Simulation summary

crystal & space group & case & experiment & theory & result \\
\hline
rhombohedral Pb$_4$ZnSe$_5$ & R$\bar{3}$m & - & - & PBEsol & calculated band gap 0.0 eV \\
MoPd5 & P-62m & - & - & SevenNet-l3i5 (machine-learned potential) & shear modulus (Hill average) 45.08 GPa; Young's modulus (Hill average) 124.5 GPa; elastic constant C11 235.3 GPa; elastic constant C12 152.1 GPa; elastic constant C13 132.0 GPa; elastic constant C33 266.9 GPa \\
Sc2AlN3 & Cm & - & - & MACE-MPA-0 (machine-learned potential) & bulk modulus 142 GPa \\
trigonal CaB$_2$O$_3$F$_2$ & P31m & - & - & SevenNet-0 (machine-learned potential) & energy of formation -2.9 eV/atom \\
thortveitite-type Sc$_2$Si$_2$O$_7$ & - & at a pressure of 10 GPa & - & HSE06 & calculated band gap 6.6 eV \\
tetragonal LuBiK$_2$F$_8$ & P4/mmm & - & - & PBEsol & calculated band gap 3.9 eV \\
hexagonal La2O3 & P-3m1 & -1% biaxial strain in the (11-20) plane & La2O3 (C-form, Ia-3): optical gap = 5.6 eV (film, onset of strong absorption, UV absorption edge) & PBE0@PBE & calculated smallest direct gap 6.526 eV \\
Hf2W7 & P-3m1 & -3% biaxial strain in the (0001) plane & - & r2SCAN & volume 16 Å³/atom \\